Calculations on the (510) surface of Fe7Al3 (C2/m) with r2SCAN meta-GGA yield a r²SCAN adsorption energy of H of -0.94 eV, an adsorption energy of CH₃ calculated with the r²SCAN functional of 0.11 eV and a r2SCAN adsorption energy of H relative to that of CH₃ of -1.05 eV. With r2SCAN meta-GGA, we obtain for BiMoO4 (Pna21) (remark: the magnetic order is undecided) a magnetic moment per atom of 0.15 μB/atom. Calculations on Pd₆NbZr (No. 123) with r2SCAN meta-GGA yield a highest magnetic moment on any atom of 0.71 μ_B, a net magnetization of 0.10 T, an absolute spin polarisation at the Fermi level of 76 % and a ferromagnetic stabilization energy relative to the lowest competing magnetic order of 10 meV per magnetic atom. With RPA, on RPBE's structures, we obtain for the (10-14) face of TaZrC₂ (No. 166) (sites: 1) a CO adsorption energy (RPA) of -0.50 eV.